- C14H8Ag2N8 in P-1, negative charge carriers (e⁻): r2SCAN+SOC S (600 K, doping 1e+18 cm⁻³) -651 μV K⁻¹, S (600 K, doping 1e+19 cm⁻³) -453 μV K⁻¹, S (600 K, doping 1e+20 cm⁻³) -259 μV K⁻¹, S (600 K, doping 1e+21 cm⁻³) -84 μV K⁻¹